Simulation summary

Within r2SCAN, a neutral Ba vacancy in Ba2AuN2 (P-1) (30-atom cell) is found to have an average outward displacement of the defect's nearest neighbors of 0.129 angstrom and a max. displacement of host atoms of 1.145 angstrom.
A neutral vacant Zr site (VZr) (site 3 of 3) in ordered Hf0.25Zr0.75P (P3m1) (vs. pure elements, 32 atoms/cell) was studied in PBEsol, where its formation energy equals 4.4 eV.
Within r²SCAN+SOC, the (100) face of IrRh2Zn (I-4m2) (3.8 Å thick layer) is found to have a vacuum work function of 4.9 eV.
The (010) face of La6NO5 (C2/m) (16.3 Å thick layer) was studied in BEEF-vdW, where its vacuum work function equals 2.9 eV.